Simulation summary

Calculations on Cu2ZnO3 (I-4m2, no. 119) with DFT (r2SCAN) yield a ΔEf of -1.01 eV/atom.
Calculations on Ba2Bi2O5 (P21/c, no. 14) with DFT-PBE yield a calculated lowest direct bandgap of 2.15 eV.